{"compound": "InGaZnO4 in a low-density amorphous state at 4.75 g/cm³", "system": "Ga atom (neighbours O at 1.81, 1.85 and 1.87 Å; H at 1.60 Å; nearest metal Zn at 2.84 Å; 1.6 Å from the defect) at an O vacancy holding one H (charge -1; as H on metal; the missing O was bonded to 2 In and 1 Ga; nearest metals Ga at 1.8 Å, In at 2.2 Å, Zn at 2.7 Å, Ga at 3.0 Å and In at 3.2 Å)", "method": "r2SCAN ΔSCF", "remark": "not checked against measurements; a learned potential made the glass; it may ionize in a larger cell; metals trap two of the electrons, and in HSE06 such forms are almost never as stable as charge +1; without the cell's charged background, about 0.2 eV higher per unit of positive charge", "core-level Ga 2p binding-energy shift (relative to its element's mean in the defect-free film) [eV]": 0.01}